Calculated properties

Compound  System  Method  Remark  Optical effective mass of the electrons [m_e]  Unscreened plasma energy [eV]
Zn2SnO4 (P4122) with W on 12.5% of the Zn sites (3.1×10²¹ cm⁻³)  periodic array of neutral dopants, site beside 6 O, at the undoped r2SCAN lattice, site symmetry 2, no spin-orbit coupling  LAK on r2SCAN geometries  the same calculation in HSE06 missed its lab check  0.627  2.61